According to rev-vdW-DF2//r²SCAN+rVV10, the reaction [C2H3O2]* + AlMe3 → Me* + [C2H3O2]AlMe2 (AlMe3 = trimethylaluminium) at a full inhibitor layer of acetic acid (bound by AcOH + OH* → C2H3O2* + H2O; 3.4 per nm²) on amorphous SiO2 with 4.1 OH per nm² (1.45 nm² cell) (remark: not checked against measurements; from a constrained structure, not a true saddle; one patch of a glass that a learned potential made; the slab has a lower form) has a ΔETS (vs. separated reactants) of 0.09 eV and a barrier height measured from the adsorbed state of 1.16 eV.
At the optB88-vdW//r²SCAN+rVV10 level, the reaction HfCl4 → HfCl3* + Cl* at a full inhibitor layer of benzotriazole (bound by benzotriazole → C6H5N3*; 1.9 per nm²), less one molecule per cell, on clean Ru(0001) surface (1.57 nm² periodic slab model) (remark: not checked against measurements) shows a ΔETS (vs. separated reactants) of -2.59 eV, a barrier height measured from the adsorbed state of 0.08 eV, a shift of the transition-state energy by the inhibitor, inhibited less uninhibited surface, each at its best site of -0.34 eV and an E(adsorbed products) − E(separated reactants) of -2.61 eV.
According to r²SCAN+rVV10, the reaction Mo(NtBu)2(NMe2)2 → Mo(NtBu)(NMe2)2* + NtBu* (Mo(NtBu)2(NMe2)2 = bis(tert-butylimido)bis(dimethylamido)molybdenum) at a full inhibitor layer of bis(dimethylamino)dimethylsilane (bound by SiMe2(NMe2)2 → SiC4H12N* + C2H6N*; 1.3 per nm²) on clean W(110) surface (1.48 nm² periodic slab model) (remark: not checked against measurements; from a constrained structure, not a true saddle; the inhibitors move aside, over an unknown barrier) has a ΔETS (vs. separated reactants) of 3.91 eV, a barrier height measured from the adsorbed state of 4.68 eV and a shift of the transition-state energy by the inhibitor, inhibited less uninhibited surface, each at its best site of 9.08 eV.
At the optB88-vdW//r²SCAN+rVV10 level, the reaction [C6H4N3]* + Hf(NMe2)4 → NMe2* + [C6H4N3]Hf(NMe2)3 (Hf(NMe2)4 = tetrakis(dimethylamido)hafnium) at a full inhibitor layer of benzotriazole (bound by benzotriazole + NH2* → C6H4N3* + NH3; 3.4 per nm²) on amorphous Si3N4 with 4.3 NH2 and 4.3 NH per nm² (1.16 nm² cell) (remark: not checked against measurements; from a constrained structure, not a true saddle; its edge-sharing tetrahedra may be unusually reactive; one patch of a glass that a learned potential made; the slab has a lower form) shows a ΔETS (vs. separated reactants) of 2.24 eV and a barrier height measured from the adsorbed state of 3.19 eV.
At the optB88-vdW//r²SCAN+rVV10 level, the reaction HfCl4 → HfCl3* + Cl* on amorphous Al2O3 with 7.2 OH per nm² (1.11 nm² cell) (remark: r2SCAN+rVV10 missed its lab check on barriers; one patch of a glass that a learned potential made; other bonds change too; the slab has a lower form) shows a ΔETS (vs. separated reactants) of -2.25 eV.